DFT results

Compound; Symmetry; Case; Functional; Remark; VBM depth below vacuum [eV]
Tm2MgSe4; Fd-3m; (111) surface, ending in half a plane of Tm over Mg, from the bulk band edges; r2SCAN+rVV10; 4f levels left out; 5.25
tetragonal Sr4Bi2O (001); I4/mmm; outermost layer Sr, subsurface Bi, from the bulk band edges; r2SCAN+rVV10; -; 3.80
BiCrO4F; C2/m; (20-1) surface, ending in O over Bi, from the bulk band edges; HSE; -; 7.73
Ba2InIrO6; C2/m; (100) surface, ending in BaO (out of Ba2InIrO) over 2 O, BaInIr (out of Ba2InIrO) and O, from the bulk band edges; r²SCAN; -; 3.08
monoclinic Ge2MoO6 (11-1); C2/c; outermost layer O, subsurface Ge, from the bulk band edges; HSE; -; 6.47
cubic Mg3NF3 (100); Pm-3m; outermost layer Mg2NF, subsurface MgF2, from the bulk band edges; r²SCAN; -; 5.21
Ba2La(CO3)3F; P21/m; (001) surface, ending in BaF over 2 O, from the bulk band edges; r²SCAN; -; 4.78
tetragonal K2SeBr6 (potassium hexabromoselenate); P4/mnc; (101) surface, outermost layer Br, subsurface KBr, from the bulk band edges; HSE; -; 6.76
Ba3SrRu2O9; C2/c; (010) surface, ending in 2 Ba (out of Ba2Ru2) over 2 O, 2 O, 2 Ru (out of Ba2Ru2) and 4 O, from the bulk band edges; HSE; -; 4.34
LiSbS2; R-3; (4-1-32) surface, ending in half a plane of Li6Sb6S10 over S, from the bulk band edges; r²SCAN; -; 5.93
orthorhombic Cd2ZnS3 (132); Imm2; outermost layer S, subsurface Cd2ZnS, from the bulk band edges; r²SCAN; -; 6.18
LiSr3RuO6; R-3c; (11-20) surface, ending in 2 Sr over 2 O, from the bulk band edges; HSE; -; 4.14
cubic Ba6ZrS8 (210); Fm-3m; outermost layer Ba2S2 (out of Ba4S2), subsurface S, from the bulk band edges; HSE; -; 5.31
AgCuInGaTe4; I-4; (101) surface, ending in Cu over Te, from the bulk band edges; r2SCAN+rVV10; -; 4.96
half-Heusler ScPdSb (100); -; outermost layer Pd, subsurface ScSb, from the bulk band edges; r²SCAN; -; 3.72
RbHoSe2; R-3m; (10-14) surface, ending in Se over RbHo, from the bulk band edges; HSE; 4f levels left out; 4.99
orthorhombic BaMg2O3 (011); Immm; outermost layer a half layer of Ba, subsurface O, from the bulk band edges; HSE; -; 4.14
triclinic Ag2PdIrF8 (110); P-1; outermost layer F, subsurface F, F and AgF, from the bulk band edges; r²SCAN; -; 6.79
triclinic C14H6K2O18Tb2 (01-1); P-1; outermost layer H (out of HO), subsurface a half layer of H, K, O, O (out of HO) and H, from the bulk band edges; r2SCAN+rVV10; 4f levels left out; 6.03
PdF2; Pa-3; (111) surface, ending in 3 F over F, from the bulk band edges; r²SCAN; -; 6.77
monoclinic CuZnV2O7 (001); C2; outermost layer Cu, subsurface O, from the bulk band edges; r²SCAN; -; 7.08
Co2GeO4; R-3m; (01-12) surface, ending in Ge over Co2O4, from the bulk band edges; r2SCAN+U; -; 5.31
celestine (strontium sulfate); -; (100) surface, outermost layer O, subsurface Sr, from the bulk band edges; r²SCAN; -; 6.26
orthorhombic Ba3AlO4F (010); Pnma; outermost layer Ba, subsurface O, from the bulk band edges; HSE; -; 4.06